At the DFT (LDA) level, InAl₂Ga₃N₆ (space group No. 6) shows a calculated band gap of 1.55 eV.